- amorphous InGaZnO4 (cooled at 3 K/ps), Ga atom (bonded to 4 O; 2.97 Å from the defect) at an O vacancy holding one H (charge +1; as H on metal; the missing O was bonded to 2 In and 1 Zn; nearest metals Zn at 2.1 Å, In at 2.1 Å, In at 2.1 Å, Ga at 3.0 Å and Zn at 3.5 Å): LAK on r2SCAN geometries (remark: such values missed their lab check; a learned potential made the glass; the sign means little, as η is near 1) quadrupole coupling C_Q of ⁷¹Ga -18.6 MHz
- a-Ga2O3, Ga atom (neighbours O at 1.88, 1.91, 1.94, 1.95 and 1.96 Å; nearest metal Ga at 2.83 Å; 2.47 Å from the defect) at interstitial H (charge +1; as a hydroxyl; nearest metals Ga at 2.4 Å, Ga at 2.5 Å, Ga at 3.0 Å, Ga at 3.3 Å and Ga at 3.4 Å): LAK on r2SCAN geometries (remark: such values missed their lab check; a learned potential made the glass) quadrupole coupling C_Q of ⁷¹Ga 16.8 MHz, field-gradient asymmetry η 0.49
- amorphous In-Ga-Zn oxide (In:Ga:Zn = 1:3:6), Ga atom (bonded to 4 O; 3.08 Å from the defect) at an O vacancy (charge +2; the missing O was bonded to 1 Ga and 3 Zn; nearest metals Zn at 2.0 Å, Zn at 2.5 Å, Zn at 2.7 Å, Ga at 2.8 Å and Ga at 3.1 Å): HSE06 on r2SCAN geometries (remark: such values missed their lab check; a learned potential made the glass; includes a lasting rearrangement of the glass) quadrupole coupling C_Q of ⁷¹Ga 26.3 MHz
- amorphous oxide with a metal composition of In:Ga:Zn = 2:1:2, Ga atom (bonded to 5 O and 1 H; to 5 O without the defect; 1.78 Å from the defect) at interstitial H (charge -1; as H on metal; nearest metals Zn at 1.6 Å, Ga at 1.8 Å, In at 3.0 Å, Zn at 3.5 Å and In at 3.5 Å): LAK on r2SCAN geometries (remark: such values missed their lab check; a learned potential made the glass; usually not the lowest form at this charge; includes a lasting rearrangement of the glass; the sign means little, as η is near 1) quadrupole coupling C_Q of ⁷¹Ga 9.2 MHz
- amorphous oxide with a metal composition of In:Ga:Zn = 3:1:2, Ga atom (bonded to 4 O; 3.51 Å from the defect) at an O vacancy holding one H (charge +1; as H on metal; the missing O was bonded to 1 In and 3 Zn; nearest metals Zn at 2.0 Å, In at 2.1 Å, Zn at 2.4 Å, Zn at 2.5 Å and Zn at 3.4 Å): HSE06 on r2SCAN geometries (remark: such values missed their lab check; a learned potential made the glass) quadrupole coupling C_Q of ⁷¹Ga 14.4 MHz
- amorphous oxide with a metal composition of In:Ga:Zn = 2:1:3, Ga atom (bonded to 4 O; 3.72 Å from the defect) at an O vacancy holding one H (charge +1; as H on metal; the missing O was bonded to 2 In, 1 Ga and 1 Zn; nearest metals In at 2.1 Å, In at 2.3 Å, Ga at 2.3 Å, Zn at 3.0 Å and Zn at 3.4 Å): HSE06 on r2SCAN geometries (remark: such values missed their lab check; a learned potential made the glass) quadrupole coupling C_Q of ⁷¹Ga -20.2 MHz
- amorphous oxide with a metal composition of In:Ga:Zn = 1:4:1, Ga atom (bonded to 4 O at 1.82 to 1.88 Å), quenched structure 1, no defects: LAK on r2SCAN geometries (remark: such values missed their lab check; a learned potential made the glass) quadrupole coupling C_Q of ⁷¹Ga 18.7 MHz
- amorphous oxide with a metal composition of In:Ga:Zn = 4:1:1, Ga atom (bonded to 4 O; 3.03 Å from the defect) at interstitial H (charge -1; as a hydroxyl; nearest metals In at 2.4 Å, In at 2.4 Å, In at 2.5 Å, In at 2.9 Å and Ga at 3.0 Å): HSE06 on r2SCAN geometries (remark: such values missed their lab check; a learned potential made the glass; metals trap two of the electrons, and in HSE06 such forms are almost never as stable as charge +1; includes a lasting rearrangement of the glass) quadrupole coupling C_Q of ⁷¹Ga 6.2 MHz
- amorphous oxide with a metal composition of In:Ga:Zn = 1:2:1, Ga atom (bonded to 4 O at 1.81 to 1.92 Å) (the 2nd highest in coupling of 3 such), quenched structure 2, no defects: r2SCAN with semicore states (remark: such values missed their lab check; a learned potential made the glass) quadrupole coupling C_Q of ⁷¹Ga 17.9 MHz
- amorphous oxide with a metal composition of In:Ga:Zn = 5:1:3, Ga atom (bonded to 4 O; 3.48 Å from the defect) at an O vacancy holding one H (charge -1; as H on metal; the missing O was bonded to 1 Ga and 2 Zn; nearest metals Zn at 2.0 Å, Zn at 2.0 Å, Ga at 2.1 Å, In at 2.6 Å and Ga at 3.3 Å): LAK on r2SCAN geometries (remark: such values missed their lab check; a learned potential made the glass; metals trap two of the electrons, and in HSE06 such forms are almost never as stable as charge +1) quadrupole coupling C_Q of ⁷¹Ga 17.2 MHz
- amorphous indium-gallium oxide (1:1 In:Ga), Ga atom (bonded to 4 O; to 5 O without the defect; 2.48 Å from the defect) at an O vacancy holding one H (charge +1; as H on metal; the missing O was bonded to 1 In and 3 Ga; nearest metals Ga at 1.8 Å, In at 2.0 Å, Ga at 2.5 Å, Ga at 2.7 Å and Ga at 3.0 Å): r2SCAN (remark: such values missed their lab check; a learned potential made the glass) quadrupole coupling C_Q of ⁷¹Ga -13.5 MHz, field-gradient asymmetry η 0.75
- amorphous oxide with a metal composition of In:Ga:Zn = 2:2:1, Ga atom (bonded to 4 O; 3.47 Å from the defect) at interstitial H (charge -1; as a hydroxyl; nearest metals Zn at 2.4 Å, In at 2.7 Å, In at 2.8 Å, Ga at 2.9 Å and In at 3.1 Å): HSE06 on r2SCAN geometries (remark: such values missed their lab check; a learned potential made the glass; metals trap two of the electrons, and in HSE06 such forms are almost never as stable as charge +1) quadrupole coupling C_Q of ⁷¹Ga -14.1 MHz